Simulation summary

Crystal & Space group & Method & Result \\
\hline
stannite Cu$_{2}$ZnSiTe$_{4}$ & - & r2SCAN meta-GGA & least Grüneisen parameter of a zone-centre line above 50 cm⁻¹ -1.22; highest zone-centre line's Grüneisen parameter 1.14; highest zone-centre line's slope with pressure 6.89 cm⁻¹ per GPa; highest vibration at Γ, without the longitudinal shift 346 cm⁻¹; slope with pressure of the highest Raman-active line 6.89 cm⁻¹ per GPa; bulk modulus under hydrostatic pressure 57 GPa \\
Cu2MgGeTe4 & I-42m & r2SCAN meta-GGA & least Grüneisen parameter of a zone-centre line above 50 cm⁻¹ -0.28; highest zone-centre line's Grüneisen parameter 1.45; highest zone-centre line's slope with pressure 7.46 cm⁻¹ per GPa; highest vibration at Γ, without the longitudinal shift 263 cm⁻¹; highest Raman-active line's slope with pressure 7.46 cm⁻¹ per GPa; bulk modulus under hydrostatic pressure 51 GPa \\
niobium silicide Nb$_{3}$Si$_{2}$ & No. 127 & r2SCAN meta-GGA & least Grüneisen parameter of a zone-centre line above 50 cm⁻¹ 1.21; highest zone-centre line's Grüneisen parameter 1.60; highest zone-centre line's slope with pressure 3.74 cm⁻¹ per GPa; highest vibration at Γ, without the longitudinal shift 471 cm⁻¹; highest Raman-active line's slope with pressure 3.74 cm⁻¹ per GPa; bulk modulus under hydrostatic pressure 202 GPa \\